DFT results

| Compound | Space group | Theory | Remark | Result |
|---|---|---|---|---|
| cubic GdCu<sub>4</sub>Au (331) | #216 | r2SCAN | - | surface energy σ 1.60 J/m² |
| hexagonal ScV<sub>6</sub>Ge<sub>6</sub> (10-10) | #191 | r2SCAN | - | surface energy σ 1.98 J/m² |
| AlS | R3m | the study of doping limits (r²SCAN+rVV10, against HSE06's band edges) | - | n-type doping limit below the CBM -0.86 eV; p-type Fermi-level pinning energy above the valence-band maximum 0.07 eV |
| Tm5InGa2 | I4/mcm | r2SCAN | 4f moments left out | net magnetic moment μ 0.00 μB per atom |
| Pd6Si | Cmcm | r2SCAN | +0.46 eV on another face | O adsorption energy (r2SCAN) 1.14 eV |
| monoclinic BiCuO<sub>2</sub> (001) | #11 | HSE06, as a correction to r²SCAN+rVV10 | - | HSE06 E<sub>vac</sub> − E<sub>VBM</sub> at the most stable surface 5.09 eV; HSE06 electron affinity 3.26 eV |
| NaEuHg6 | P-6m2 | r2SCAN | - | calculated density 11.33 g/cm3; ΔE vs. competing phases 3 meV atom⁻¹; cohesive energy (E<sub>coh</sub>) 1.10 eV per atom; density of states at the Fermi level 0.43 per eV per atom |
| tetragonal CaLa<sub>2</sub>S<sub>4</sub> (100) | #122 | r2SCAN | may be polar | surface energy σ 1.00 J/m² |